Calculated properties

According to HSE06 hybrid DFT, the (0001) surface of K2Na2HgAs2 in R-3m (9.4 Å film) has a calculated E$_{g}$ of 1.2 eV.

According to HSE06 hybrid DFT, the (110) surface of Pb3Sn2S4Se in I4mm (11.7 Å film) has a calculated E$_{g}$ of 1.1 eV.

At the HISS+SOC level, ScBiSe$_{3}$ in No. 8 shows a calculated E$_{g}$ of 0.7 eV.

According to HISS, a (110) film of YSc2Cu (about 8 Å thick (on the ordered crystal's own axes), with Hf for the outermost Sc) has a calculated E$_{g}$ of 0.0 eV.

According to HSE12, the (11-20) surface of BaMgCu2 in P63/mmc (9.0 Å film) has a calculated E$_{g}$ of 0.0 eV.

At the r2SCAN meta-GGA level, a (100)-oriented AgCu$_{7}$ surface in No. 139 (7.3 Å thick film) shows a calculated E$_{g}$ of 0.0 eV.

At the r2SCAN meta-GGA level, a (010)-oriented Ga$_{3}$NAsSb surface in No. 44 (9.8 Å thick film) shows a calculated E$_{g}$ of 0.0 eV.

According to HSE06 hybrid DFT, a (110)-oriented AgCl surface in No. 136 (12.5 Å thick film) (remark: doubtful: the cells may differ in a second way, such as a distortion that only some of them made, so their differences needn't come from the stated change) has a calculated E$_{g}$ of 2.8 eV. As measured, bulk AgCl (Fm-3m) has a band gap of 3.33 eV (approximate).

At the HSE06 hybrid DFT level, a (100)-oriented K$_{2}$CdSbH surface in No. 11 (14.1 Å thick film) shows a calculated E$_{g}$ of 1.3 eV.

According to HSE06 hybrid DFT, CsKPdH$_{6}$ in No. 216 has a calculated E$_{g}$ of 4.5 eV.

According to HSE06 hybrid DFT, a (0001) film of Fe2Co3 (about 8 Å thick ({111} on the underlying cubic axes), with Mn for the outermost Co) has a calculated E$_{g}$ of 0.0 eV.

At the HISS level, a (110) film of Ti4MnIr (about 8 Å thick, with Cu for the outermost Ir) shows a calculated E$_{g}$ of 0.0 eV.

According to HISS, a (001)-oriented Cd$_{2}$CuP$_{2}$O$_{8}$ surface in No. 2 (6.5 Å thick film) has a calculated E$_{g}$ of 5.0 eV.

According to HISS, RbSb$_{2}$ in No. 12 has a calculated E$_{g}$ of 1.1 eV.

At the WC level, Cd2STe in R3m shows a calculated E$_{g}$ of 0.0 eV.

At the MS1 level, a (110) film of PtAuGa2 (about 9 Å thick (on the ordered crystal's own axes), with In for the outermost Ga) shows a calculated E$_{g}$ of 0.0 eV.

According to HSE06 hybrid DFT, Nb$_{2}$MnPd in No. 123 has a calculated E$_{g}$ of 0.0 eV.

At the MVS level, AgCuAl$_{4}$ in No. 156 shows a calculated E$_{g}$ of 0.0 eV.

At the HISS level, TiVO$_{4}$ in No. 51 (remark: doubtful) shows a calculated E$_{g}$ of 1.9 eV.

According to mBEEF, the (10-10) surface of CsKNa2Te2 in P-3m1 (4.6 Å film) has a calculated E$_{g}$ of 1.3 eV.

According to DFT (PBEsol), a (110)-oriented Pd$_{3}$CuGa$_{2}$ surface in No. 123 (6.6 Å thick film) has a calculated E$_{g}$ of 0.0 eV.

According to HSE06 hybrid DFT, a (001)-oriented film of Pd$_{8}$Al (~8 Å thick, outermost Al replaced by In) has a calculated E$_{g}$ of 0.0 eV.

At the HISS level, a (100)-oriented Ni$_{2}$HfGe$_{2}$ surface in No. 139 (3.8 Å thick film) shows a calculated E$_{g}$ of 0.0 eV.

At the HSE06 hybrid DFT level, a (100)-oriented Cu$_{5}$Ge surface in No. 12 (11.4 Å thick film) shows a calculated E$_{g}$ of 0.0 eV.

According to HSE06 hybrid DFT, SnPbCd$_{2}$Br$_{4}$I$_{4}$ in No. 2 has a calculated E$_{g}$ of 2.9 eV.

At the r²SCAN+D3(BJ)-ATM level, the (100) surface of Cd2Zn3Se5 in I-4m2 (6.1 Å film) shows a calculated E$_{g}$ of 2.0 eV.

At the HSE06 hybrid DFT level, TiTa5W6 in Immm shows a calculated E$_{g}$ of 0.0 eV.

At the DFT (PBEsol) level, a (110)-oriented WRu$_{2}$Zn surface in No. 225 (8.6 Å thick film) shows a calculated E$_{g}$ of 0.0 eV.

According to r2SCAN meta-GGA, La$_{2}$Pd$_{6}$Al in No. 166 has a calculated E$_{g}$ of 0.0 eV.

According to r2SCAN meta-GGA, a (0001)-oriented hexagonal K$_{3}$Bi surface in No. 194 (21.7 Å thick film) has a calculated E$_{g}$ of 0.5 eV.

According to HISS, a (110)-oriented FrInO$_{2}$ surface in No. 122 (20.2 Å thick film) has a calculated E$_{g}$ of 3.5 eV.

According to DFT-LDA, the (110) surface of K2Se5 in C2/m (12.3 Å film) has a calculated E$_{g}$ of 1.1 eV.